DFT results

Compound  Space group  Case  Functional  Result
B8 AlAs  -  Cu on the Al site (Cu_Al), 16.7% Cu-doped  PBEsol+D3  density of states within about 0.4 eV of the Fermi level 0.376 states/eV per atom
YPdZnGe2  I-4m2  Cu substituting for Pd, 1 in 5  DFT-PBEsol  density of states within about 0.4 eV of the Fermi level 0.229 states/eV per atom
Ta₅Nb  R3̄m, #166  -  optB88-vdW  density of states within about 0.4 eV of the Fermi level 1.023 states/eV per atom; energy of mixing from Nb and Ta in the Fd-3m structure -5.931 meV/atom
Ga₈N₃P₃Sb₂  Pm, #6  neutral N self-interstitial (Nᵢ), 32 atoms/cell  v2-sregTM  density of states within about 0.4 eV of the Fermi level 0.133 states/eV per atom